First-principles data

Pt2NiGe [Fmmm, #69] by linear response in r2SCAN -> electron-phonon mass enhancement parameter λ 0.11
Ga5P3Te3 [Cm, #8] by r²SCAN -> density ρ 5.00 g cm⁻³, E_compound − E_competing phases 86 meV per atom, E_coh 3.22 eV atom⁻¹
Zr3ON [R-3, #148] by r2SCAN+rVV10 -> cell volume per atom 14.3 A^3/atom
ordered CuGaTe1.5S0.5 [C2, #5] by HSE06 -> calculated minimum direct band gap 1.45 eV, bandgap calculated with spin–orbit coupling (SOC) 1.30 eV, density ρ 5.61 g cm⁻³, E_compound − E_competing phases 29 meV per atom